compound	space group	system	method	remark	DMFT-calculated κ$_{el}$ at 600 K [W m⁻¹ K⁻¹]
Fe3Al2Ge	P-3m1	double counting: fixed, bands: r2scan, kelvin: 600	r²SCAN+DMFT at 600 K with a fixed double counting	with mostly assumed scattering	41.3